DFT results

Fe4DyBaO7 in P21 / PBE+U / lattice constant a 6.355 Å / lattice constant b 9.240 Å / lattice constant c 6.378 Å / β of the conventional cell 91.30 °
Fe3Co10Ni in P3m1 / SevenNet-l3i5 (machine-learned potential) / volume 10.4 Å³/atom
β-gallium nitride, +2% biaxial strain in the (110) plane / rev-vdW-DF2 / hole mass (harmonic mean over directions) 0.278 m_e / energy relative to the unstrained cell 10.87 meV/atom / mean in-plane stress, positive in tension 7.166 GPa [experiment: unstrained GaN (wurtzite, P63mc): hole mass 0.8 m_e (approximate)]
Pt6HfSi6 in P6/mmm, at 2.5 GPa / PET-OMat-S (machine-learned potential) / volume 15.5 Å³/atom